Crystal; Space group; Case; Functional; Remark; Result
α-quartz SiO₂; -; F-Mg pair (F_O–Mg_Si), net spin 0 μB at charge +1 and 1 μB at charge 0; DFT-HSE06; "it has rearranged away from the named sites; one vibration describes it poorly; such values missed their lab check"; "ħΩ (charge +1, +1/0 configuration coordinate) 51 meV; Huang–Rhys S of the final charge state 0 after a vertical transition at the geometry of charge state +1 200; ħΩ (charge 0, +1/0 configuration coordinate) 27 meV"
monoclinic HfO2; P21/c; Lu on Hf's site, charge +1, spin 1, about C1 symmetry, nucleus: Hf with 7 O at 2.04 to 2.23 Å, 2.14 Å from the atom with the most spin; DFT-HSE06; "a lower, rearranged state exists; the isotropic part lacks core polarization"; "isotropic component of the ¹⁷⁷Hf hyperfine tensor -9.61 MHz; ¹⁷⁷Hf anisotropic hyperfine parameter b (A∥ = a + 2b) -0.40 MHz"